Computed values

AlAg₃Ca₂ (P6₃/mmc)
functional: r2SCAN
volume per atom: 21.5 Å³ per atom

AuFr₃Cl₂ (Immm)
functional: r2SCAN+rVV10 shifted to the HSE06 gap
threshold energy for direct absorption of 1 per micrometer: 3.58 eV
calculated E_onset − Eg: 0.17 eV
threshold energy for direct absorption of 10 per micrometer: 3.75 eV
direct-transition absorption coefficient α(589 nm): 0.00 per μm
theoretical maximum power conversion efficiency of a 0.5 μm thick solar cell from direct absorption: 0.9 %

Na2Pr4O2Cl9 (P21/m)
functional: r2SCAN
remark: 4f levels left out
ΔE_hull: 34 meV/atom
calculated density: 3.76 g/cm^3
total moment (4f moments not included): 1 μB per formula unit

PdCs₂F₄ (P4/mmm)
functional: r2SCAN shifted to the HSE06 gap
n(E ⊥ c) at 589 nm: 1.55
refractive index along the c axis at 589 nm: 1.52

SnZnBa (P-6m2)
functional: HSE06
calculated band gap Eg: 0.00 eV

C₆H₄N₂O₂S₃ (P2₁/c)
functional: r2SCAN+rVV10
CBM effective mass: 7.10 m0

Sn₂PdMgBa (P4/nmm)
functional: r2SCAN
D(EF): 0.42 per eV per atom

In₂ZnSe₄ (P-42m)
functional: r2SCAN+rVV10
elastic tensor component C11: 59.6 GPa
elastic tensor component C12: 34.3 GPa
elastic tensor component C13: 34.5 GPa
elastic tensor component C33: 58.2 GPa
elastic tensor component C44: 31.3 GPa
elastic tensor component C66: 31.4 GPa